Computed values

Ti (titanium) (P63/mmc), diffusion of interstitial beryllium by RPBE on r2SCAN geometries (remark: not checked against measurements; activation energies built on it missed their lab check) → diffusion barrier along [001] 0.52 eV, migration energy for three-dimensional diffusion 0.57 eV
TiSi2 (titanium disilicide) (Cmcm), silicon vacancy diffusion, self-diffusion, axes a < c < b by PBEsol on r2SCAN geometries (remark: not checked against measurements; activation energies built on it missed their lab check) → migration energy in the (010) plane 0.71 eV, upper bound on the 3D migration barrier 1.70 eV
MoC (molybdenum monocarbide) (P-6m2), vacancy-mediated migration of beryllium, on Mo's site, paired with a vacancy of Mo by RPBE on r2SCAN geometries (remark: not checked against measurements; activation energies built on it missed their lab check) → migration energy in the (001) plane 2.39 eV, upper bound on the 3D migration barrier 3.14 eV, highest transition-state energy among the impurity hops, referenced to the ground-state impurity–vacancy complex 0.30 eV
RhAl (Pm-3m), Co migration by the vacancy mechanism, on Al's site, paired with a vacancy of Al by optB86b-vdW on r2SCAN geometries (remark: not checked against measurements; activation energies built on it missed their lab check) → migration energy for three-dimensional diffusion 2.44 eV, highest transition-state energy among the impurity hops, referenced to the ground-state impurity–vacancy complex 2.44 eV
titanium aluminum carbide (Ti2AlC) (P63/mmc), diffusion of interstitial nickel by HSE06 on r2SCAN geometries (remark: not checked against measurements; a hybrid on so coarse a k-mesh is unreliable in a metal) → migration energy in the (001) plane 0.76 eV
Ti2N (dititanium nitride) (P42/mnm), vacancy-mediated migration of potassium, on Ti's site, paired with a vacancy of Ti by optB86b-vdW on r2SCAN geometries (remark: not checked against measurements; activation energies built on it missed their lab check) → diffusion barrier along [001] 3.05 eV, upper bound on the 3D migration barrier 3.47 eV, highest transition-state energy among the impurity hops, referenced to the ground-state impurity–vacancy complex 3.05 eV
diffusion of the pair of substitutional S and a vacancy on Si sites in bulk CoSi2 by RPBE (remark: the same calculation in r2SCAN missed its lab check) → migration energy 1.73 eV
MoP (molybdenum phosphide) (P-6m2), diffusion of interstitial tin by optB86b-vdW on r2SCAN geometries (remark: not checked against measurements) → migration energy in the (001) plane 3.17 eV, migration energy for three-dimensional diffusion 3.26 eV, dissolution energy of Sn at the rate-limiting saddle point (reference: bulk tin) 10.58 eV, energy cost of the true interstitial over the most stable form, where it replaces a host atom on its site 2.90 eV, interstitial migration energy Em along a path that never takes a substitutional site 0.36 eV
diffusion of the pair of substitutional Ti and a vacancy on Al sites along the (112)[1-10] symmetric tilt grain boundary in θ-CuAl2 by r2SCAN (remark: not checked against measurements; the defect's lowest form includes an antisite, and might come apart; a path might leave an antisite behind; a lower path may exist) → migration energy barrier in the [1-10] direction 1.96 eV, migration energy barrier in the [11-1] direction 1.96 eV, lowest activation energy for migration along the boundary minus that in the bulk 0.46 eV, migration barrier in the easiest direction minus the bulk's, plus the segregation energy -0.02 eV
TaC (tantalum carbide) (Fm-3m), diffusion of interstitial cadmium by RPBE on r2SCAN geometries (remark: not checked against measurements) → migration energy for three-dimensional diffusion 3.05 eV, dissolution energy of Cd at the rate-limiting saddle point (reference: bulk cadmium) 14.85 eV, energy cost of the true interstitial over the most stable form, where it replaces a host atom on its site 1.49 eV, interstitial migration energy Em along a path that never takes a substitutional site 1.56 eV
W vacancy on the Si/W-terminated (110) surface of C11b WSi2, ideal cut by PBEsol (remark: the same calculation in r2SCAN missed its lab check on pure metals' adatoms; may not be converged with the cell's size; this ideal face wouldn't be stable in equilibrium) → energy barrier to migration at right angles to [-110] 2.53 eV
Mo3Si (trimolybdenum silicide) (Pm-3n), diffusion of interstitial niobium by PBEsol on r2SCAN geometries (remark: not checked against measurements) → migration energy for three-dimensional diffusion 1.56 eV, dissolution energy of Nb at the rate-limiting saddle point (reference: bulk niobium) 8.89 eV, energy cost of the true interstitial over the most stable form, where it replaces a host atom on its site 1.03 eV, interstitial migration energy Em along a path that never takes a substitutional site 0.99 eV